Calculated properties

MgScZr [P4/nmm] by HSE (remark: doubtful: it includes the strain energy of another functional's geometry) => heat of formation 0.0 eV per atom
BaCuO6I [P312], neutral Li at an interstitial site, 54-atom cell by r²SCAN => maximum host-atom displacement 0.158 Å
NbPd6Au2 [Immm] by r²SCAN => mean Au–neighbor distance (12 nearest neighbors) 2.830 Å
Ga2Te5 [I4/m], substitutional Cr on the Ga site, 1 in 8 by GGA-PBEsol => cell spin magnetic moment 3 μB, highest spin moment of any atom 3.100 μB
Ag4BiSb [F-43m] by r²SCAN => cell parameter a 7.988 Å
Ga3Al2BAs6 [C2] by r2SCAN+rVV10 => heat of formation -0.4 eV per atom
CdHfF6, (001) film, about 8 Å thick, with Br for the outermost F by HSE12s => CBM depth below vacuum 4.0 eV
Ga7As5Sb2 [P1], neutral Ga-on-As antisite defect (site 3 of 5), 28-atom cell, from the pure elements by HSE (remark: doubtful: it includes the strain energy of another functional's geometry) => formation energy 2.2 eV
Sc2Ti2Sn2N [I4/mmm], (001) surface, 14.7 Å film by LDA => density of states N(E) averaged over approximately E_F ± 0.2 eV 0.758 states/eV per atom
SmCoSb2 [P4/nmm] by GGA-PBEsol => density of states N(E) averaged over approximately E_F ± 0.2 eV 2.611 states/eV per atom, spin polarisation of the electronic states near the Fermi level 80.78 %, highest spin moment of any atom 5.548 μB
Ni5GeSi [P4/mmm], In substituting for Ge, 1 in 4 by mBEEF (remark: doubtful: it includes the strain energy of another functional's geometry) => substitutional energy 1.2 eV
Ru2NiAgAl6 [Amm2] by GGA-PBEsol => density of states N(E) averaged over approximately E_F ± 0.4 eV 0.215 states/eV per atom
RbGdSe2 [R-3m] by r²SCAN => magnetization M 1.8 μ_B/atom
Y4AgZn(1 1 0) [P4/mmm], 5.0 Å film by WC (remark: doubtful: it includes the strain energy of another functional's geometry) => specific surface energy 1.0 J/m2
TiNb7Al4C4 [P3m1], Ge substituting for C (site 2 of 4), 25% Ge by GGA-PBEsol => density of states N(E) averaged over approximately E_F ± 0.4 eV 0.474 states/eV per atom
Ta3Cu2AuZn6 [Cmmm] by r²SCAN => volume 15 Å³/atom